Formula & Symmetry & Method & Shear modulus [GPa] & Young's modulus [GPa] \\
\hline
Cu2CdSiSe4 & I-42m, #121 & r2SCAN & 26 & 69 \\
La4GeTe3 & Cmmm & r2SCAN & 31 & 78 \\
LiSc3O4 & Pm-3m & r2SCAN & 123 & 303 \\
Mg5SeS4 & I4/mmm & r2SCAN & 55 & 132 \\
Ca3RhN3 & P6_3/m, #176 & r2SCAN & 40 & 103 \\
Er3RhZn2 & P-3m1 & r2SCAN & 39 & 101 \\
D019 Ti3Ga & - & PBEsol & 59 & 152 \\
Ni6Sn2Sb & I4mm, #107 & r2SCAN+rVV10 & 51 & 137 \\
Sc3Ti5N8 & R-3m, #166 & r2SCAN & 195 & 469 \\
SrNiSn & P21/c & r2SCAN & 24 & 63 \\
YMnGaO5 & Pbam, #55 & r2SCAN & 95 & 244 \\
NiGa5 & I4/mcm & PBEsol & 48 & 123 \\